First-principles data

r²SCAN run on CrTa4 [I4/m, no. 87] finished: interband imaginary permittivity ε″ at 0.5 eV = 96, interband imaginary permittivity ε″ at 0.75 eV = 57, interband imaginary permittivity ε″ at 1 eV = 45, interband imaginary permittivity ε″ at 1.25 eV = 27, interband imaginary permittivity ε″ at 1.5 eV = 19, interband imaginary permittivity ε″ at 2 eV = 19
r²SCAN run on AlCu3La3 [Cmcm, no. 63] finished: interband imaginary permittivity ε″ at 3 eV = 7.0, interband imaginary permittivity ε″ at 5 eV = 6.7
r²SCAN run on InRhSc [Cmcm, no. 63] finished: interband imaginary permittivity ε″ at 3 eV = 15, interband imaginary permittivity ε″ at 5 eV = 9.7
r²SCAN run on PtNiHf [P4/nmm, no. 129] finished: interband imaginary permittivity ε″ at 3 eV = 15, interband imaginary permittivity ε″ at 5 eV = 8.3
r²SCAN run on Bi4Au2Pd9 [P-3m1, no. 164] finished: interband imaginary permittivity ε″ at 0.5 eV = 64, interband imaginary permittivity ε″ at 0.75 eV = 43, interband imaginary permittivity ε″ at 1 eV = 33, interband imaginary permittivity ε″ at 1.25 eV = 25, interband imaginary permittivity ε″ at 1.5 eV = 21, interband imaginary permittivity ε″ at 2 eV = 20
r²SCAN run on YbCrMnP2 [I-4m2] finished: interband imaginary permittivity ε″ at 0.5 eV = 30, interband imaginary permittivity ε″ at 0.75 eV = 24, interband imaginary permittivity ε″ at 1 eV = 19, interband imaginary permittivity ε″ at 1.25 eV = 19, interband imaginary permittivity ε″ at 1.5 eV = 18, interband imaginary permittivity ε″ at 2 eV = 13
r²SCAN run on Ru3Ti2Si [Cmmm, no. 65] finished: interband imaginary permittivity ε″ at 0.5 eV = 4.3, interband imaginary permittivity ε″ at 0.75 eV = 3.7, interband imaginary permittivity ε″ at 1 eV = 10, interband imaginary permittivity ε″ at 1.25 eV = 21, interband imaginary permittivity ε″ at 1.5 eV = 25, interband imaginary permittivity ε″ at 2 eV = 27
r²SCAN run on Zn2Ir2Ba [I4/mmm, no. 139] finished: interband imaginary permittivity ε″ at 3 eV = 19, interband imaginary permittivity ε″ at 5 eV = 5.7
r²SCAN+rVV10 run on In4Se5S [C2/m] finished: interband imaginary permittivity ε″ at 0.5 eV = 0.77, interband imaginary permittivity ε″ at 0.75 eV = 1.5, interband imaginary permittivity ε″ at 1 eV = 2.1, interband imaginary permittivity ε″ at 1.25 eV = 3.2, interband imaginary permittivity ε″ at 1.5 eV = 3.3, interband imaginary permittivity ε″ at 2 eV = 2.8
r²SCAN+rVV10 run on TiCu3Te3Se [R3m, no. 160] finished: interband imaginary permittivity ε″ at 3 eV = 7.7, interband imaginary permittivity ε″ at 5 eV = 6.6
r²SCAN run on Ag2Pd3Sb2 [R-3m, no. 166] finished: interband imaginary permittivity ε″ at 0.5 eV = 30, interband imaginary permittivity ε″ at 0.75 eV = 31, interband imaginary permittivity ε″ at 1 eV = 27, interband imaginary permittivity ε″ at 1.25 eV = 21, interband imaginary permittivity ε″ at 1.5 eV = 24, interband imaginary permittivity ε″ at 2 eV = 17
r²SCAN run on GaRh2SrSi [P4/nmm, no. 129] finished: interband imaginary permittivity ε″ at 3 eV = 11, interband imaginary permittivity ε″ at 5 eV = 4.0
r²SCAN run on Zn5Co2Y [Immm, no. 71] finished: interband imaginary permittivity ε″ at 0.5 eV = 76, interband imaginary permittivity ε″ at 0.75 eV = 52, interband imaginary permittivity ε″ at 1 eV = 55, interband imaginary permittivity ε″ at 1.25 eV = 50, interband imaginary permittivity ε″ at 1.5 eV = 38, interband imaginary permittivity ε″ at 2 eV = 23
r²SCAN run on Ag6LaSi2 [P4/mmm, no. 123] finished: interband imaginary permittivity ε″ at 0.5 eV = 80, interband imaginary permittivity ε″ at 0.75 eV = 43, interband imaginary permittivity ε″ at 1 eV = 26, interband imaginary permittivity ε″ at 1.25 eV = 22, interband imaginary permittivity ε″ at 1.5 eV = 18, interband imaginary permittivity ε″ at 2 eV = 14
r²SCAN+rVV10 run on Y4Sb3Se [Cmmm, no. 65] finished: interband imaginary permittivity ε″ at 3 eV = 9.5, interband imaginary permittivity ε″ at 5 eV = 9.7
r²SCAN run on Y5SeS5 [C2/m] finished: interband imaginary permittivity ε″ at 0.5 eV = 8.6, interband imaginary permittivity ε″ at 0.75 eV = 15, interband imaginary permittivity ε″ at 1 eV = 10, interband imaginary permittivity ε″ at 1.25 eV = 4.5, interband imaginary permittivity ε″ at 1.5 eV = 2.9, interband imaginary permittivity ε″ at 2 eV = 1.0
r²SCAN+rVV10 run on In3TeSe3 [R-3] finished: interband imaginary permittivity ε″ at 0.5 eV = 27, interband imaginary permittivity ε″ at 0.75 eV = 24, interband imaginary permittivity ε″ at 1 eV = 9.4, interband imaginary permittivity ε″ at 1.25 eV = 4.3, interband imaginary permittivity ε″ at 1.5 eV = 5.7, interband imaginary permittivity ε″ at 2 eV = 6.5
r²SCAN run on Pd2ScSi2 [P4/nmm, no. 129] finished: interband imaginary permittivity ε″ at 3 eV = 13, interband imaginary permittivity ε″ at 5 eV = 6.3
r²SCAN run on Sn2Pd2ZrSc [R3m, no. 160] finished: interband imaginary permittivity ε″ at 3 eV = 15, interband imaginary permittivity ε″ at 5 eV = 9.6
r²SCAN run on Pt2Li [Fd-3m, no. 227] finished: interband imaginary permittivity ε″ at 3 eV = 9.1, interband imaginary permittivity ε″ at 5 eV = 3.7
r²SCAN run on Sn2Ir3Ba [P6/mmm, no. 191] finished: interband imaginary permittivity ε″ at 0.5 eV = 74, interband imaginary permittivity ε″ at 0.75 eV = 42, interband imaginary permittivity ε″ at 1 eV = 33, interband imaginary permittivity ε″ at 1.25 eV = 24, interband imaginary permittivity ε″ at 1.5 eV = 16, interband imaginary permittivity ε″ at 2 eV = 17
r²SCAN run on CoV7 [I4/mmm, no. 139] finished: interband imaginary permittivity ε″ at 3 eV = 22, interband imaginary permittivity ε″ at 5 eV = 9.4
r²SCAN run on Zr4Ag3 [I4/mmm] finished: interband imaginary permittivity ε″ at 3 eV = 14, interband imaginary permittivity ε″ at 5 eV = 6.4
r²SCAN run on YPdAs2 [I4/mmm] finished: interband imaginary permittivity ε″ at 3 eV = 11, interband imaginary permittivity ε″ at 5 eV = 6.6